DFT results

diamond cubic Si (Fd-3m), C on Si's site next to a vacancy of Si, charge +1, spin 1/2, about C3v symmetry, nucleus: Si with 3 Si at 2.34 to 2.37 Å, 4.34 Å from the atom with the most spin, mean of 3 alike by r²SCAN on HSE06 geometries (remark: sensitive to the k-mesh; rough, as it's sensitive to the k-mesh; the isotropic part lacks core polarization) -> ²⁹Si a_iso -6.92 MHz, anisotropic ²⁹Si hyperfine constant b (A∥ = a + 2b) -1.46 MHz
β-silicon nitride (P63/m), H_i-H_i associate, charge -1, spin 1/2, about Cs symmetry, nucleus: Si with 4 N at 1.71 to 1.73 Å, 3.13 Å from the atom with the most spin, mean of 2 alike by DD-PBE0 on HSE06 geometries (remark: this charge is never the stable one; the isotropic part lacks core polarization) -> ²⁹Si a_iso -87.3 MHz, anisotropic ²⁹Si hyperfine constant b (A∥ = a + 2b) -3.81 MHz
α-quartz silica, P_Si-V_Si associate, charge 0, spin 1/2, about C1 symmetry, nucleus: Si with 4 O at 1.60 to 1.62 Å, 3.59 Å from the atom with the most spin by DD-PBE0 on HSE06 geometries (remark: the isotropic part lacks core polarization) -> ²⁹Si a_iso -0.17 MHz, anisotropic ²⁹Si hyperfine constant b (A∥ = a + 2b) -0.30 MHz
4H-silicon carbide (P63mc), B_Si-B_Si associate, 4H polytype, charge -1, spin 1/2, on the hexagonal site of Si and the hexagonal site of Si, about C1 symmetry, nucleus: Si with 4 C at 1.87 to 1.90 Å, 1.87 Å from the atom with the most spin, mean of 2 alike by r²SCAN on HSE06 geometries (remark: the isotropic part lacks core polarization) -> ²⁹Si a_iso 27.0 MHz, anisotropic ²⁹Si hyperfine constant b (A∥ = a + 2b) 0.84 MHz